{"compound": "perovskite SrTiO3 with 1 Ca for Sr and 1 Hf for Ti in 8 formula units", "system": "one quasi-random cell, stress-free, space group P1", "method": "r2SCAN+rVV10", "remark": "not checked against measurements", "average bond length dav of Hf [angstrom]": 2.049, "shortest Hf–ligand distance [angstrom]": 2.030, "effective coordination number of Hf": 6, "maximum deviation of hafnium from its ideal crystallographic position [angstrom]": 0.04, "maximum deviation of oxygen from its ideal crystallographic position [angstrom]": 0.44}